Computed values

Crystal, Symmetry, Case, Theory, Remark, Result
(110)-oriented Zn2PdTa surface, "P4/mmm, no. 123", 8.1 Å slab, PBEsol, -, electronic density of states near the Fermi level (within about 0.2 eV) 0.631 states/eV per atom
HfSTe, -, "Br substitutional on S (BrS) in a sheet, doped with 25% bromine", r²SCAN, -, z_max − z_min of the atomic positions 3.707 Å; mean distance between the dopant and its 3 nearest neighbours 2.794 Å; per-atom area change ΔA/A0 -0.267 %
(10-10)-oriented BiSn3Te4 surface, "R-3m, no. 166", 6.6 Å slab, HSE06, -, calculated electronic band gap 0.00 eV
(10-11)-oriented SrAs2O6 surface, "P6_3/mcm, no. 193", 7.9 Å slab, HSE06, -, E_surf 0.71 J/m2
MgPdGa, P-62m, -, PET-OMAD-S (machine-learned potential), -, C44 53.52 GPa; Poisson's ratio (Voigt–Reuss–Hill average) 0.316; longitudinal wave velocity of the polycrystalline aggregate 4.513 km/s; aggregate shear-wave velocity VS 2.340 km/s; Debye temperature derived from elastic moduli 309.4 K
Pt9HfSc2, "P4/mmm, no. 123", "neutral Sc vacancy (VSc), 24 atoms/cell", r²SCAN-L, -, electronic density of states near the Fermi level (within about 0.4 eV) 0.710 states/eV per atom
Ru7CuAl6, P4/mmm, -, HSE06, -, electronic density of states near the Fermi level (within about 0.4 eV) 0.685 states/eV per atom
(110)-oriented MoTa3Si2 surface, "Fmm2, no. 42", 6.5 Å slab, HSE12s+SOC, doubtful: it includes the strain energy of another functional's geometry, E_surf 2.72 J/m2
Cd3ZnSe4, P-43m, "Li substituting for Zn, 1 in 4", PET-OMat-S (machine-learned potential), -, substitutional energy -0.41 eV
InLaO3, "P2_1/m, no. 11", -, HSE06, -, length of lattice vector a 6.153 Å; b lattice parameter 4.090 Å; lattice parameter c 6.766 Å; ρ 6.128 g cm⁻³; mean nearest-neighbour distance 2.130 Å; interaxial angle β in the conventional cell 106.2 deg
Cs2CO3, "P2_1/c, no. 14", "N substitutional on O (NO) (site 1 of 3), 1 out of 12", PBEsol, -, length of lattice vector a 6.121 Å; b lattice parameter 10.25 Å; lattice parameter c 8.055 Å; mean separation between the doped site and its nearest neighbour (NN) 1.320 Å; relative change in mean atomic volume 0.046 %
MgYHgTl, F-43m, -, HSE06, doubtful: it includes the strain energy of another functional's geometry, heat of formation -0.44 eV per atom